[G₀W₀@r2SCAN] Cd2Si2As3P in C2: theoretical QP gap at the G0W0 level = 1.89 eV
[G₀W₀@r2SCAN] BaBe(AsO4)F in Cc: theoretical QP gap at the G0W0 level = 8.06 eV